According to HSE06 on r2SCAN geometries, BAs (space group F-43m) doped with 5.7×10²⁰ cm⁻³ Mg occupying 1.56% of the B sublattice (periodic array of neutral dopants, at the undoped r2SCAN lattice, no spin-orbit coupling) (remark: this method missed its lab check) has a computed carrier-induced bandgap shift at matched hole density (undoped host, uniform neutralising background) of -0.012 eV, a m*_opt (undoped host + jellium, same hole concentration) of 0.331 m_0 and a ħω_p (unscreened, undoped host with jellium background, equal hole density) of 1.54 eV.